First-principles data

- MoF4* → MoF3* + F* on Mo(111): harmonic transition-state theory on rev-vdW-DF2 (remark: this method missed its lab check on barriers; no saddle, as the path falls straight to the products; a reactant or product has no intact minimum) log10 of the reverse reaction rate per site in s⁻¹ at unit coverages and 300 °C 4.4
- reaction Al(CH3CH(CH2)CH3)3I* + Cu* → Al(CH3CH(CH2)CH3)2I* + Cu(CH3CH(CH2)CH3)* on Al-terminated θ-CuAl2(001): harmonic transition-state theory on RPBE//rev-vdW-DF2 (remark: the saddle is only one stage's, and another may be higher; DFT didn't follow the whole path; the saddle is mainly another motion than the bond's breaking) log10 of the reverse reaction rate per site in s⁻¹ at unit coverages and 300 °C 4.0